Computed values

[r²SCAN] Re in P63/mmc, Al on Re's site at the I2 stacking fault on (0001): QTAIM charge of Al in the site adjacent to the fault plane = 1.97 e, nearest-neighbour distance of Al at the site closest to the fault plane = 2.77 Å, Bader charge on Al in the bulk-like region far from the fault = 1.98 e, nearest-neighbor distance of Al far from the fault = 2.754 Å, relaxation volume at a bulk-like site far from the fault plane = -0.1 Å3
[r²SCAN] amorphous Ni50Ta50 with one added Al atom, starting positions at the largest voids, after relaxation, mean over sites (remark: a learned potential made the glass): Bader charge of Al at the transition state of the easiest hop = 1.22 e, QTAIM atomic volume of Al at the saddle point of the hop with the smallest migration barrier = 8.5 Å3, μ(Al) at the saddle point, lowest-barrier hop = 0.0 Bohr magnetons, nearest-neighbor distance of Al at the saddle point of the lowest-barrier hop = 2.33 Å